Cd3HgSeS3 [Imm2] by PBEsol -> conduction-band effective mass 0.05 m_0
Ga2PSb [Pmc21] by HSE06 -> calculated lowest direct bandgap 0.862 eV